Calculated properties

* polar Pca2₁ phase of Hf0.5Zr0.5O2 with 18.8 cat.% Sm and compensating vacancies on 4.69% of O sites, σ = 0, Hf13Zr13Sm6O61 SQS (one configuration), monodomain, direction 1 = longest axis, direction 3 = +P defined from the fluorite structure: r2SCAN+rVV10 (remark: not checked against measurements; the polar phase is strongly distorted; a more distorted form of the stress-free polar phase is lower) piezoelectric charge coefficient (d33) -2.3 pm/V, piezoelectric charge coefficient (d31) 4.4 pm/V, piezoelectric charge coefficient (d32) -2.0 pm/V, piezoelectric charge coefficient (d15) 1.6 pm/V, piezoelectric charge coefficient (d24) 12.1 pm/V, clamped-film piezoelectric coefficient d33,f along c -1.70 pm/V